Computed values

[r²SCAN] SrAgO2 (space group P4/mmm), point defect H_i⁰, 32-site supercell: largest atomic shift in the host crystal = 0.397 Å